Simulation summary

transition-state theory on optB88-vdW//r2SCAN+rVV10 run on clean ruthenium (0001) surface, tricarbonyl(trimethylenemethane)ruthenium adsorbed on a full inhibitor layer of phenol (bound by phenol → C6H5O* + ½ H2; 2.5 per nm²), less one molecule per cell,, 1.57 nm² cell, gas at 10 Pa (remark: not checked against measurements; with estimated vibrations) finished: lg θ_eq for molecular adsorption at 250 °C, with no reactions considered = 0.0
transition-state theory on rev-vdW-DF2//r2SCAN+rVV10 run on clean copper (111) surface, reaction SiH2(NEt2)2 → C8H21N2Si* + H* (by C-H scission; SiH2(NEt2)2 = bis(diethylamino)silane) at a full inhibitor layer of aniline (bound by aniline → C6H6N* + ½ H2; 5.4 per nm²), less one molecule per cell,, 1.48 nm² cell, gas at 10 Pa (remark: not checked against measurements; assumes that the H is carried off; with estimated vibrations) finished: lg(r_net / s⁻¹) per site, competing pathways excluded, T = 150 °C = -23.6, lg(r_net / s⁻¹) per site, competing pathways excluded, T = 250 °C = -19.6, lg(r_net / s⁻¹) per site, competing pathways excluded, T = 350 °C = -16.9
optB88-vdW//r2SCAN+rVV10 run on bare TiN(100) slab, full inhibitor layer of CF3C2H4SH (bound by CF3C2H4SH → C3H4SF3* + ½ H2), 1.78 nm² cell, 5.6 molecules per nm² (remark: r2SCAN+rVV10 missed its lab check on layers' densities and losses; its electronic state is in doubt; the full layer is bonded otherwise than a lone molecule) finished: mean reaction energy per molecule = -1.42 eV
transition-state theory on HSE06-D3(BJ)//r2SCAN+rVV10 run on amorphous WO3 with 4.1 OH per nm² (a model of tungsten's native oxide), carrying the product of O-H* + RuCp2 → O-Ru(C5H5)* + CpH, reaction Ru(C5H5)* + H2 → RuH* + CpH, 1.46 nm² cell, gas at 10 Pa (remark: not checked against measurements; its electronic state is in doubt; one patch of a glass that a learned potential made; the precursor's own reaction is doubtful; with estimated vibrations) finished: activation energy of the reaction from the adsorbed state, from the local Arrhenius slope at 250 °C = 1.19 eV, log10[k(250 °C)/s⁻¹] for the adsorbed precursor state reacting = -1.7, log10 k_r (reverse reaction, k_r in s⁻¹) at 250 °C = 4.6, Arrhenius activation energy for product desorption into the gas phase at 250 °C = 3.16 eV, log10[k_des(product) (s⁻¹)] at 250 °C = -12.3, lg(r_f / s⁻¹) per site, reverse reaction excluded, T = 250 °C = -8.5
transition-state theory on r2SCAN+rVV10 run on hydroxylated m-ZrO2(-111) surface (4.5 bridging OH/nm²), reaction [C4H9S]* + MoO2Cl2 → Cl* + [C4H9S]MoO2Cl* at a full inhibitor layer of butanethiol (bound by BuSH + OH* → C4H9S* + H2O; 3.0 per nm²), 1.33 nm² cell, gas at 10 Pa (remark: not checked against measurements; from a constrained structure, not a true saddle; in the adsorbed product the ligand only bridges to the surface; no saddle was found; the product can fall back, so it assumes a further step that takes 1 s; with estimated vibrations) finished: lg(r_net / s⁻¹) per site, competing pathways excluded, T = 250 °C = 1.9, lg(r_net / s⁻¹) per site, competing pathways excluded, T = 400 °C = 1.4, lg(r_net / s⁻¹) per site, competing pathways excluded, T = 550 °C = -0.7
r2SCAN+rVV10 run on H-covered Si0.5Ge0.5(100)-(2×1) in which both atoms of every dimer carry one H each, GeCl4 adsorbed, 1.22 nm² cell (remark: one random arrangement of the alloy) finished: Δμ per cell on adsorption (positive for positive end outward) = 0.01 e Å, zero-point energy correction to the adsorption energy = 0.01 eV, adsorption entropy from harmonic vibrational frequencies at 250 °C and 1 bar = -149 J/(mol K)
transition-state theory on r2SCAN+rVV10 run on wurtzite-structure (B4) CoO(0001) with 5.7 bridging OH per nm², standing in for the native oxide of cobalt, MoO2Cl2 adsorbed on a full inhibitor layer of acetylacetone (enol) (bound by Hacac + OH* → C5H7O2* + H2O; 2.8 per nm²), 1.40 nm² cell, gas at 10 Pa (remark: not checked against measurements; with estimated vibrations) finished: lg θ_eq for molecular adsorption at 400 °C, with no reactions considered = 0.0
HSE06-D3(BJ)//r2SCAN+rVV10 run on amorphous SiO2 bearing 4.1 fluorine atoms per square nanometer, reaction Mo(PhEt)2 → Mo(PhEt)* + PhEt (Mo(PhEt)2 = bis(ethylbenzene)molybdenum), 1.45 nm² cell (remark: r2SCAN+rVV10 missed its lab check on barriers; a lower path may exist; a structure isn't fully relaxed; one patch of a glass that a learned potential made; the products lie above the transition state; the slab has a lower form) finished: transition-state energy relative to the separated reactants = 1.37 eV
transition-state theory on ωB97M-V//r2SCAN+rVV10 run on amorphous HfO2 bearing 6.7 fluorine atoms per square nanometer, reaction Hf(NMe2)4 → Hf(NMe2)3* + NMe2* (Hf(NMe2)4 = tetrakis(dimethylamido)hafnium), 1.19 nm² cell, gas at 10 Pa (remark: r2SCAN+rVV10 missed its lab check on sticking probabilities; a lower path may exist; one patch of a glass that a learned potential made; the product can fall back, so it assumes a further step that takes 1 s; the saddle may be that of another motion; the slab has a lower form) finished: lg(r_net / s⁻¹) per site, competing pathways excluded, T = 150 °C = -2.0, lg(r_net / s⁻¹) per site, competing pathways excluded, T = 250 °C = 1.3, lg(r_net / s⁻¹) per site, competing pathways excluded, T = 350 °C = 2.3, lg(r_net / s⁻¹) per site, competing pathways excluded, T = 450 °C = 2.1
transition-state theory on ωB97M-V//r2SCAN+rVV10 run on Mo native oxide, modeled as a-MoO3 with 4.1 OH/nm², reaction [C2H3O2]* + MoO2Cl2 → Cl* + [C2H3O2]MoO2Cl* at a full inhibitor layer of acetic acid (bound by AcOH + OH* → C2H3O2* + H2O; 4.1 per nm²), less one molecule per cell,, 1.46 nm² cell, gas at 10 Pa (remark: not checked against measurements; a structure isn't fully relaxed; from a constrained structure, not a true saddle; one patch of a glass that a learned potential made; the reference layer relaxed to a lower form; with estimated vibrations) finished: log10[k(400 °C)/s⁻¹] for the adsorbed precursor state reacting = 8.8
transition-state theory on optB88-vdW//r2SCAN+rVV10 run on amorphous Si2N2O surface terminated with 1.7 NH2, 3.4 OH and 3.4 NH groups per nm², reaction O-H* + Hf(NMe2)4 → O-Hf(NMe2)3* + HNMe2 (Hf(NMe2)4 = tetrakis(dimethylamido)hafnium) at a full inhibitor layer of (dimethylamino)trimethylsilane (bound by SiMe3(NMe2) + H* → SiC3H9* + C2H7N; 2.5 per nm²), 1.18 nm² cell, gas at 10 Pa (remark: not checked against measurements; from a constrained structure, not a true saddle; its edge-sharing tetrahedra may be unusually reactive; one patch of a glass that a learned potential made; the final products' energy is unknown; the slab has a lower form; with estimated vibrations) finished: lg(r_net / s⁻¹) per site, competing pathways excluded, T = 150 °C = -51.3, lg(r_net / s⁻¹) per site, competing pathways excluded, T = 250 °C = -43.3, lg(r_net / s⁻¹) per site, competing pathways excluded, T = 350 °C = -37.8
optB88-vdW//r2SCAN+rVV10 run on disordered RuO2/Ru(0001) with 3.8 OH nm⁻², a stand-in for ruthenium's native oxide, reaction Ru(chd)(CO)3 → Ru(CO)3* + chd* (Ru(chd)(CO)3 = tricarbonyl(1,3-cyclohexadiene)ruthenium), 1.57 nm² cell (remark: r2SCAN+rVV10 missed its lab check on barriers; a lower, reacted state exists; its electronic state is in doubt; one patch of a glass that a learned potential made; the saddle may be that of another motion) finished: activation energy from the adsorbed state = 1.50 eV
optB88-vdW//r2SCAN+rVV10 run on clean tungsten (110) surface, inhibitor layer of 1,2-ethanedithiol (bound by ethanedithiol → C2H5S2* + ½ H2), 1.48 nm² cell (remark: r2SCAN+rVV10 missed its lab check on layers' densities and losses) finished: coverage-dependent reaction energy per added molecule (0 to 0.7 molecules per nm²) = -3.42 eV
r2SCAN+rVV10 run on bare Pt(111), tricarbonyl(trimethylenemethane)ruthenium adsorbed on a full inhibitor layer of acetic acid (bound by AcOH → C2H3O2* + ½ H2; 7.2 per nm²), 1.67 nm² cell (remark: not checked against measurements) finished: molecular E_ads, negative for exothermic adsorption = -0.38 eV
r2SCAN+rVV10 run on (OH + H)/Si(100)-(2×1) (1 OH and 1 H per dimer, all OH on the same side of the row), reaction Si-H* + Hf(NEtMe)4 → Si-Hf(NEtMe)3* + HNEtMe (Hf(NEtMe)4 = tetrakis(ethylmethylamido)hafnium), 1.18 nm² cell (remark: this method missed its lab check on barriers; crowded by its periodic images) finished: activation energy from the adsorbed state = 1.02 eV, transition-state energy relative to the separated reactants = -0.24 eV
rev-vdW-DF2//r2SCAN+rVV10 run on amorphous Al2O3 bearing 7.2 fluorine atoms per square nanometer, reaction Ru(dmbd)(CO)3 → Ru(dmbd)(CO)2* + CO (Ru(dmbd)(CO)3 = tricarbonyl(2,3-dimethylbutadiene)ruthenium), 1.11 nm² cell (remark: r2SCAN+rVV10 missed its lab check on barriers; one patch of a glass that a learned potential made; the slab has a lower form) finished: activation energy from the adsorbed state = 1.55 eV, transition-state energy relative to the separated reactants = 0.47 eV